Computed values

Crystal, Space group, Case, Method, Remark, Result
CdK2Cs2P2, "R-3m, no. 166", "(11-20) facet, 8.6 Å thick film", DFT (r2SCAN), -, electron affinity (EA) 1.98 eV
Nb2VW, P4/mmm, -, HSEsol, not the ground state; doubtful, N(E) within ~0.4 eV of EF 1.020 states/eV per atom
PdCuGaO4, Imma, "neutral Ga-on-Cu antisite, 28-atom cell", PBEsol0, "doubtful: the moment doesn't fit the electron count, so bands are partly filled on this k-mesh", calculated electronic gap between occupied and empty levels 0.000 eV; M_tot per cell 1.75 μB; highest spin moment of any atom 0.568 μB
GaNb2N, "P6_3/mmc, no. 194", -, DFT (PBEsol), -, E_f -0.82 eV/atom
AlTa4C3, "P6_3/mmc, no. 194", -, MVS, -, N(E) within ~0.4 eV of EF 0.307 states/eV per atom
YB, "Cmcm, no. 63", "(100) facet, 5.3 Å thick film", DFT (r2SCAN), -, WF 3.70 eV
ZnHg5S3Se3, "P3m1, no. 156", "P_{S} center (site 3 of 3), 1 in every 9 substituted", r2SCAN+SOC, doubtful: it includes the strain energy of another functional's geometry, ΔE_sub 1.53 eV
CuPdSc, "Cmcm, no. 63", "(100) facet, 4.2 Å thick film", DFT (r2SCAN), -, N(E) within ~0.2 eV of EF 0.674 states/eV per atom
Al2FeLaO6, "R3, no. 146", "V_{Al}× center (site 1 of 2), supercell of 40 atoms", PBEsol+DMFT, not the ground state, max. long-lived d moment (PM state) 4.498 μB; largest instantaneous d-electron local moment 4.549 μB
Ga4IrCa, "Pmma, no. 51", -, HISS, -, N(E) within ~0.4 eV of EF 0.204 states/eV per atom
LaCaSe2, "I4_1/amd, no. 141", "(001) facet, 14.8 Å thick film", hybrid DFT (HSE06), "doubtful: the k-mesh, or the interpolation on it, may be too coarse", N(E) within ~0.2 eV of EF 0.265 states/eV per atom
Au4PdSc, "C2/m, no. 12", "(010) facet, 8.6 Å thick film", r2SCAN+D3(BJ)-ATM, -, N(E) within ~0.2 eV of EF 0.493 states/eV per atom
TaY3O7, "Cmcm, no. 63", "Hf_{Y} center (8-fold site), 1 in every 12 substituted", hybrid DFT (HSE06), -, ΔE_sub 2.65 eV
LaSeCl, "Pnma, no. 62", "(100) facet, 18.8 Å thick film", DFT (PBEsol), -, ionization potential (IP) 5.74 eV
Zr3NiCu2Al3, P-62m, -, hybrid DFT (HSE06), doubtful: it includes the strain energy of another functional's geometry, E_f -0.56 eV/atom
ZrTi2VN4, R-3m, "(11-20) surface, 7.5 Å film", HISS, -, WF 2.72 eV
LiGeBiTe3, P3m1, "Sb substituting for Bi, 1 in 4", PBEsol0, -, calculated maximum gap around the Fermi energy 1.719 eV; calculated electronic gap between occupied and empty levels 1.719 eV
BiAg2BaAs, "P4/nmm, no. 129", -, HSEsol, -, calculated band gap 0.00 eV
MoV2Nb, "P4/mmm, no. 123", "Vac_{Mo}× center, supercell size: 32 atoms, reference: pure elements", hybrid DFT (HSE06), doubtful: it includes the strain energy of another functional's geometry, E_form 3.41 eV
ZnBeS2, "Pmn2_1, no. 31", -, hybrid DFT (HSE06), -, calculated Eg^dir 3.896 eV
SnHf8, "I4/mmm, no. 139", -, r2SCAN+SOC, doubtful: it includes the strain energy of another functional's geometry, E_f -0.11 eV/atom
LiRbH2BrCl3, "P1, no. 1", -, PET-MAD-S 1.6 (machine-learned potential), -, polycrystalline shear modulus in the Voigt-Reuss-Hill approximation 6.09 GPa; E_VRH 15.74 GPa; Γ-point frequency of the computational cell's topmost phonon branch 1410 cm⁻¹; energy relative to the composition-weighted average of RbLiH2Cl4 and RbLiH2Br4 in their I222 forms -0.525 meV/atom; Poisson's ratio νH in the Hill approximation 0.292; vL (polycrystal) 2.941 km/s
Ca4N2ClI, R-3m, "(11-20) surface, 7.4 Å film", DFT (LDA), -, electron affinity (EA) 1.62 eV
6R-tantalum diselenide, -, "Cr_{Ta} center (site 1 of 2), 1 in every 8 substituted", rVV10, -, a 3.518 Å; lattice constant c 38.09 Å; avg. dopant–NN distance (6 neighbors) 2.561 Å; relative change in volume per atom -0.002 %
In2Ga3AlP4Sb2, Cm, -, DFT (LDA), doubtful: it includes the strain energy of another functional's geometry, energy relative to the composition-weighted average of In5AlP4Sb2 and Ga5AlP4Sb2 in their Cm forms 7.931 meV/atom
Ta2Te3, "P2_1/m, no. 11", "atomically thin sheet, layer count 1", r2SCAN+D3(BJ), -, cleavage energy 0.46 J m-2
Fe7Mn, "Cmmm, no. 65", "(100) facet, 4.2 Å thick film", DFT (PBEsol), doubtful, average nearest-neighbor distance ⟨dNN⟩ 2.378 Å; separation of the film's two opposite outermost atomic planes 3.019 Å; shortest interatomic distance 2.331 Å
Au3K3As2, "R-3m, no. 166", "Pb_{Au} center, 1 in every 12 substituted", DFT (r2SCAN), -, ΔE_sub 1.83 eV
L12 trinickel aluminide, -, "Sb_{Al} center, 1 in every 8 substituted", MS-PBEl, -, N(E) within ~0.4 eV of EF 0.568 states/eV per atom; electron spin polarization in an energy window around EF -43.48 %; highest spin moment of any atom 0.351 μB
Nb7Pt, R-3m, "neutral Nb vacancy (site 3 of 3), 32-atom cell, Pt-rich", N12, doubtful: it includes the strain energy of another functional's geometry, E_form 3.42 eV
Zn2CdS2Se, "R3m, no. 160", "V_{Se}× center, supercell of 24 atoms", hybrid DFT (HSE06), "doubtful: the k-mesh, or the interpolation on it, may be too coarse", calculated maximum gap around the Fermi energy 2.223 eV; calculated electronic gap between occupied and empty levels 2.223 eV
Zn2Pb3S2Te3, "Cm, no. 8", -, DFT (r2SCAN), -, E_f -0.50 eV/atom